Si5C3SnGe [#8] / PBEsol (remark: doubtful: the cell and its end members may not have kept one structure) / ΔE_mix vs. Cm Si5C3Ge2 and Cm Si5C3Sn2: 13.61 meV atom⁻¹